{"formula": "α-cristobalite SiO2(101) with a single-silanol surface concentration of 4.9 × 10¹⁴ cm⁻²", "case": "reaction O-SiH2(NEt2)* + N2H4 → O-SiH2(NHNH2)* + HNEt2 (co-reactant's ligand exchange; following O-H* + SiH2(NEt2)2 → O-SiH2(NEt2)* + HNEt2; the grafted Si is bonded to one O of the surface), 1.63 nm² surface cell", "xc": "transition-state theory on rev-vdW-DF2//r2SCAN+rVV10", "remark": "r2SCAN+rVV10 missed its lab check on barriers; a higher saddle may lie on the way; the products lie above the transition state", "log10 k for the surface reaction of the adsorbed reactant (k in s⁻¹, 300 °C)": 5.2, "log10 k for the surface reaction of the adsorbed reactant (k in s⁻¹, 400 °C)": 6.1}